Computed values

| Formula | Space group | Case | Functional | γ$_{surf}$ [J m-2] |
|---|---|---|---|---|
| stannite Cu2HgSnSe4 | I-42m | (001) surface | r²SCAN+rVV10 | 0.41 |
| Cu2CdGeSeS3(010) surface | Pmn2_1, orthorhombic | - | DFT (r2SCAN) | 0.24 |
| Cu$_5$Si | P$\bar{6}$2m, hexagonal | (11$\bar{2}$0) surface plane | r²SCAN+rVV10 | 1.62 |
| Sc$_4$Te$_2$Se$_3$ | C2/m, monoclinic | (31$\bar{2}$) surface plane | DFT (r2SCAN) | 0.40 |